Formula	Space group	System	Functional	Remark	Result	measured
Nb4W5	I4/mmm	under uniaxial strain of +2.4% in the [110] direction	HSE06	-	volume per atom 16.7 Å^3/atom	-
PtGe4	P3121	-	WC	-	density of electronic states g(E) within roughly 0.4 eV on either side of the Fermi level 0.270 states/eV per atom	-
ordered In0.6Al0.2Ga0.2P0.4As0.6	Pm	-	HSE06	-	unit-cell edge length a 7.157 Å; lattice parameter b 4.133 Å; c 17.11 Å; crystal density 4.822 g/cc; mean nearest-neighbour distance 2.498 Å; β (conventional cell) 98.01 °	-
rhombohedral LaGaO3	R-3c	at 3 GPa	HSE06	-	calculated lowest direct band-gap energy E_dir 5.819 eV	LaGaO3 (orthorhombic perovskite, Pnma) at ambient pressure: band gap = 4.4 eV
AuCuNiSn	Ama2	-	PET-OMat-S (machine-learned potential)	-	bulk modulus 122 GPa	-
zircon-type LuCrO4	-	ISPIN = 1	PBEsol	-	density of electronic states g(E) within roughly 0.4 eV on either side of the Fermi level 0.762 states/eV per atom; energy referenced to the state obtained from a ferromagnetic (FM) initial guess 150.7 meV per Cr atom	-
epsilon-Ni3N	-	under uniaxial strain of -1% in the [11-20] direction	r²SCAN	-	c 4.261 Å; crystal density 8.210 g/cc; mean nearest-neighbour distance 1.864 Å; minimum first-shell distance around Ni 1.863 Å; maximum first-shell Ni–neighbour separation r_max 1.870 Å; average lateral strain 0.362 %	unstrained Ni3N (P6322): a = 4.622, c = 4.306 Å; unstrained Ni3N (hexagonal, P6322): density = 7.66 g/cm³
NiAs-type PtSb	P63/mmc	-	r²SCAN	-	bulk modulus 138 GPa	-
In4AlP4As	R3m	+2% biaxial strain in the (11-20) plane	HSE06	-	calculated electronic band gap 0.99 eV	-
In5AlP3Sb3	Amm2	under uniaxial strain of +0.8% in the [010] direction	r²SCAN	-	volume per atom 24.4 Å^3/atom	-
Ti2HfMoC4	C2/m	-	PBEsol	-	lowest q = 0 optical phonon frequency ν_opt (minus sign if imaginary) 161.0 cm-1	-
Cs2IrBr5	P4/mmm	-	LDA	-	E_form -1.44 eV atom⁻¹	-
ordered Cd0.5Zn0.5Pd	Fm-3m	-	PBEsol	without LO-TO splitting	top zone-centre optical mode 188 cm-1	-
GeTiS2Te2	P-3m1	-	vdW-DF-C09	-	density of electronic states g(E) within roughly 0.2 eV on either side of the Fermi level 0.327 states/eV per atom	-
Mg6Te5Se	C2/m	+3.6% [001]/[010] shear strain	r²SCAN	-	effective mass of electrons 0.25 m_0	-
Ti2Ru2Co2ZnAl	P-4m2	-	SevenNet-0 (machine-learned potential)	-	lowest q = 0 optical phonon frequency ν_opt (minus sign if imaginary) 96.11 cm-1	-
Sr2RuS4	I4/mmm	under 1 GPa	HSE06	-	density of electronic states g(E) within roughly 0.2 eV on either side of the Fermi level 0.255 states/eV per atom	-
TaTiSi4	P2/c	+1.5% biaxial strain in the (100) plane	HSE06	-	volume per atom 14.5 Å^3/atom	-
Ti2Ag3	Cmcm	-	SCAN+rVV10	-	net spin moment 0.45 μB/atom	-
ScTi2In3	Cmmm	-	PET-MAD-S 1.6 (machine-learned potential)	-	G_Hill 41.30 GPa; polycrystalline Young's modulus (Hill) 105.3 GPa; νH 0.275; longitudinal wave velocity of the polycrystalline aggregate 4.457 km/s; isotropic aggregate VS 2.484 km/s; elastic Debye temperature θD 303.1 K	-
Au7Zn2	P-31m	-	SevenNet-l3i5 (machine-learned potential)	-	G_Hill 7.99 GPa; polycrystalline Young's modulus (Hill) 23.45 GPa; elastic tensor component C11 114.7 GPa; elastic tensor component C12 111.6 GPa; elastic tensor component C13 114.1 GPa; elastic tensor component C33 186.6 GPa	-
Ba2BiTaO6	C2/m	-	HSE06	-	volume per atom 15.7 Å^3/atom	-
Cs2MnF5	P4/mmm	+1.5% biaxial strain in the (001) plane, other dimensions held	HSE06	not the ground state	calculated electronic band gap 3.19 eV	-
W2RuPt	P4/mmm	-	r²SCAN	-	bulk modulus 329 GPa	-